Si dangling bond (backed by two Si and one Ge) with N in place of the Si near the interface of SiO2 on Si0.5Ge0.5(001) strained to Si, d_int = 0.8 Å (in Si₀.₅Ge₀.₅, from interface #2) by HISS (remark: one site in one model; shallow levels aren't counted) => sole stable charge state within the Si₀.₅Ge₀.₅ band gap 0.00 e